[transition-state theory on ωB97M-V//r²SCAN+rVV10] a-Si₃N₄ with 4.3 NH₂/nm² and 4.3 NH/nm², reaction N-H* + Hf(NMe2)4 → N-Hf(NMe2)3* + HNMe2 (Hf(NMe2)4 = tetrakis(dimethylamido)hafnium) at a full inhibitor layer of butanoic acid (bound by nPrCOOH + NH2* → C4H7O2* + NH3; 4.3 per nm²), less one molecule per cell,, lateral cell area 1.16 nm², under 10 Pa of gas (remark: not checked against measurements; an unconfirmed saddle; its edge-sharing tetrahedra may be unusually reactive; one patch of a glass that a learned potential made; the slab has a lower form; with estimated vibrations): Arrhenius activation energy for reaction from the adsorbed state (250 °C) = 1.71 eV, log10 of the first-order rate constant for reaction of the adsorbed species, in s⁻¹, at 250 °C = -7.9, log10 k_r (reverse reaction, k_r in s⁻¹) at 250 °C = 12.0, log10 of the reactive uptake coefficient at 250 °C = -20.1
[ωB97M-V//r²SCAN+rVV10] methylated a-SiO₂ slab modeling SiOCH, bearing 2.8 Si-CH₃ groups and 1.4 OH groups per nm², reaction [C2H3O2]* + Ru(EtCp)(NC4H4) → EtCp* + [C2H3O2]Ru(NC4H4) (Ru(EtCp)(NC4H4) = (ethylcyclopentadienyl)(pyrrolyl)ruthenium) at a full inhibitor layer of acetic acid (bound by AcOH + OH* → C2H3O2* + H2O; 0.7 per nm²), 1.45 nm² of surface per supercell (remark: not checked against measurements; one patch of a glass that a learned potential made; the by-product is still bonded; the slab may have a lower form): E(intermediate with bound byproduct) − E(separated reactants) = 2.29 eV
[rev-vdW-DF2] atomic Si adsorbed on Co(0001) (remark: this method missed its lab check): formation energy with SiH₄(g) and H₂(g) as reference states = -0.60 eV
[one-shot HSE06 on r²SCAN+rVV10 orbitals and geometries] a free-standing (011) film of 8 cation layers cut from polar orthorhombic (Pca21) HfO2, polar axis c, with 1 × (O replaced by 2 F) on each face per 37 Å² cell (remark: not checked against measurements; it may have no barrier to the lower form; only metastable; the k-mesh can miss a band edge): ionization energy I at the face with positive polarization charge = 7.91 eV, E_vac − E_VBM at the negative polar surface = 9.23 eV, electron affinity (EA) on the face with positive polarisation charge = 2.80 eV, electron affinity of the negative polar surface = 4.12 eV, computed bandgap energy (counting any surface states) = 5.11 eV
[RPBE//rev-vdW-DF2] tmeda adsorbed on Si-terminated CoSi2(111) precovered with 2.7 Co per nm², 1.12 nm² cell, tmeda: tetramethylethylenediamine (remark: the same calculation in rev-vdW-DF2 missed its lab check on clean surfaces): ΔE_ads (negative for stable adsorption) = -0.62 eV, adsorption energy relative to that on the clean surface (positive = destabilized) = -0.67 eV
[scalar-relativistic r²SCAN] P + I system (two neutral atoms in free space), ΔE = E_pair − ΣE_atom, lowest electronic state identified (remark: not checked against measurements): interaction potential at an internuclear distance of 1.2 Å = 68.04 eV, interaction potential at an internuclear distance of 1.3 Å = 46.07 eV, interaction potential at an internuclear distance of 1.4 Å = 30.33 eV, interaction potential at an internuclear distance of 1.5 Å = 19.21 eV, interaction potential at an internuclear distance of 1.6 Å = 11.50 eV, interaction potential at an internuclear distance of 1.8 Å = 2.744 eV
[r²SCAN] atomic Sc(ads) on the Sc/Si-terminated (010) plane of CrB-type ScSi, without reconstruction, thermodynamically most stable termination (remark: not checked against measurements; uses lower magnetic states in which it wasn't relaxed): ν_0 across [001] from the Vineyard formula = 4.3 THz, unstable-mode frequency at the saddle point, across [001] (magnitude) = 2.3 THz
[scalar-relativistic r²SCAN] P + Cl system (two neutral atoms in free space), screened-to-unscreened ratio of the internuclear potential, for the lowest state found (remark: not checked against measurements): screening function at r = 0.15 Å = 0.377, screening function at r = 0.2 Å = 0.290, screening function at r = 0.25 Å = 0.228, screening function at r = 0.3 Å = 0.186, screening function at r = 0.35 Å = 0.157, screening function at r = 0.4 Å = 0.131